[r2SCANh] Pb6SSe5 (space group C2/m, no. 12): calculated band gap = 0.91 eV
[DFT-LDA] SnLa3O (space group Pm-3m, no. 221), under biaxial strain of -0.8% in the (001) plane: calculated band gap = 0.00 eV
[HSE] LaBiCu2O2Te2 (space group P4mm): calculated band gap = 0.68 eV
[B1WC] PbNa2GeTe4 (space group I-42m, no. 121): calculated band gap = 1.08 eV
[QSGW] Na3TeF (space group Pm-3m), at 4 GPa: calculated band gap = 5.44 eV
[CAM-B3LYP] SrRbH2F (space group P4/mmm, no. 123): calculated band gap = 6.81 eV
[HSE] Ba2Sc2P2O (space group I4/mmm): calculated band gap = 0.00 eV
[HSE] PtMo2B2 (space group Immm, no. 71): calculated band gap = 0.00 eV